DFT-PBE predicts that Dy$_2$Mn$_{14}$In$_3$ (R-3) has a formation energy of 0.21 eV per atom.
DFT (r2SCAN) gives Pb$_2$Si$_3$ (C2/m) a formation energy of 0.30 eV per atom.
PBE+D3(BJ) gives SnTi2S6 (P-3m1) a formation energy of -1.10 eV per atom.
DFT (LDA) gives WSnS$_2$Te$_2$ (P-6m2) (remark: doubtful: it includes the strain energy of another functional's geometry) a formation energy of -0.17 eV per atom.
DFT-PBEsol gives In$_2$GaP$_2$As (P3m1) a formation energy of -0.24 eV per atom.
DFT-PBEsol gives InAl$_5$N$_6$ (R3) (remark: doubtful: it includes the strain energy of another functional's geometry) a formation energy of -1.36 eV per atom.
DFT (LDA) gives TaWS$_3$Te (P3m1) (remark: doubtful: it includes the strain energy of another functional's geometry) a formation energy of -0.88 eV per atom.
DFT (r2SCAN) predicts that GaAl2P2As (Imm2) has a formation energy of -0.64 eV per atom.